Within HSE06@PBE, the (001) face of tetragonal SnNa4S4 [P-42_1c, No. 114] (film thickness 10.5 Å) is found to have an electron affinity χ of 3.61 eV. As measured, ZrO2 (phase not stated) has an electron affinity of 2.4 eV. The (001) face of monoclinic ZrO2 [P2_1/c, No. 14] (film thickness 10.6 Å) was studied in HSE06@PBE, where its electron affinity χ equals 2.56 eV. A 2D sheet of monoclinic PbGeS3 [P2_1/c, No. 14] (2-layer stack) was studied in HSE06@PBE, where its electron affinity χ equals 3.71 eV. The (001) face of orthorhombic BaCl2 (film thickness 4.7 Å) was studied in r²SCAN, where its electron affinity χ equals 1.76 eV.